r²SCAN with HSE06 band edges run on monoclinic silver zinc phosphate [P21/c, no. 14], Li_Zn defect (remark: further charges may be stable) finished: zero-phonon line for electron capture in charge state 0 = 2.20 eV, structural relaxation energy after a defect of charge 0 captures an electron = 1.01 eV, average vibrational quantum for electron capture by a centre of charge 0 = 70 meV, classical barrier for electron capture by multiphonon emission at a center of charge 0 = 0.35 eV, photoluminescence peak energy for radiative recombination of a conduction-band electron with the defect in charge state 0 = 1.18 eV, PL FWHM (300 K, electron capture, initial charge 0) = 0.67 eV